Computed values

Formula  Space group  Functional  Result
monoclinic Y3PdAl3  C2/m, #12  r²SCAN  average QTAIM atomic volume of Y 18.1 Å3; average QTAIM atomic volume of Pd 30.8 Å3; average QTAIM atomic volume of Al 25.7 Å3
triclinic Li4Mo5O17  P-1, #2  r²SCAN  average QTAIM atomic volume of Li 3.3 Å3; average QTAIM atomic volume of Mo 9.1 Å3; average QTAIM atomic volume of O 14.8 Å3
Ba2PdPaS5  Cmc21  r2SCAN+rVV10  average QTAIM atomic volume of Ba 25.7 Å3; average QTAIM atomic volume of Pd 19.7 Å3; average QTAIM atomic volume of Pa 18.8 Å3; average QTAIM atomic volume of S 27.9 Å3
tetragonal CaMgAgGe2  I-4m2, #119  r²SCAN  average QTAIM atomic volume of Ca 14.9 Å3; average QTAIM atomic volume of Mg 6.5 Å3; average QTAIM atomic volume of Ag 24.6 Å3; average QTAIM atomic volume of Ge 29.2 Å3
tetragonal Ba2Au4BiSb3  P-4m2, #115  r2SCAN+rVV10  average QTAIM atomic volume of Ba 27.2 Å3; average QTAIM atomic volume of Au 26.4 Å3; average QTAIM atomic volume of Bi 28.2 Å3; average QTAIM atomic volume of Sb 26.8 Å3
filled skutterudite SmFe4P12  -  r²SCAN  average QTAIM atomic volume of Sm 15.9 Å3; average QTAIM atomic volume of Fe 10.0 Å3; average QTAIM atomic volume of P 14.9 Å3
FeNi2Ir  Pmmn  r²SCAN  average QTAIM atomic volume of Fe 9.7 Å3; average QTAIM atomic volume of Ni 10.6 Å3; average QTAIM atomic volume of Ir 17.0 Å3
cubic SrCo3Pd4O12  Im-3, #204  r2SCAN+U  average QTAIM atomic volume of Sr 14.7 Å3; average QTAIM atomic volume of Co 9.2 Å3; average QTAIM atomic volume of Pd 11.2 Å3; average QTAIM atomic volume of O 10.6 Å3
monoclinic Sr2MoO5  C2/m, #12  r²SCAN  average QTAIM atomic volume of Sr 18.7 Å3; average QTAIM atomic volume of Mo 11.0 Å3; average QTAIM atomic volume of O 17.8 Å3
hexagonal HfPdGa  P-62c, #190  r²SCAN  average QTAIM atomic volume of Hf 14.0 Å3; average QTAIM atomic volume of Pd 20.8 Å3; average QTAIM atomic volume of Ga 16.3 Å3
monoclinic Co5PtSe12  C2/m, #12  r2SCAN+rVV10  average QTAIM atomic volume of Co 10.1 Å3; average QTAIM atomic volume of Pt 17.3 Å3; average QTAIM atomic volume of Se 22.4 Å3
cubic Fr2PaI6  Fm-3m, #225  r2SCAN+rVV10  average QTAIM atomic volume of Fr 46.4 Å3; average QTAIM atomic volume of Pa 22.0 Å3; average QTAIM atomic volume of I 51.5 Å3
SrZnGa  C2/m  r²SCAN  average QTAIM atomic volume of Sr 19.9 Å3; average QTAIM atomic volume of Zn 23.9 Å3; average QTAIM atomic volume of Ga 26.8 Å3
rhombohedral Ca2Mg(BO3)2  R-3m, #166  r²SCAN  average QTAIM atomic volume of Ca 12.1 Å3; average QTAIM atomic volume of Mg 4.4 Å3; average QTAIM atomic volume of B 1.5 Å3; average QTAIM atomic volume of O 14.1 Å3
orthorhombic Ba3AuGa  Fmmm, #69  r²SCAN  average QTAIM atomic volume of Ba 32.3 Å3; average QTAIM atomic volume of Au 40.6 Å3; average QTAIM atomic volume of Ga 43.4 Å3
triclinic KTc2Cl11  P-1, #2  r2SCAN+rVV10  average QTAIM atomic volume of K 20.5 Å3; average QTAIM atomic volume of Tc 11.8 Å3; average QTAIM atomic volume of Cl 27.1 Å3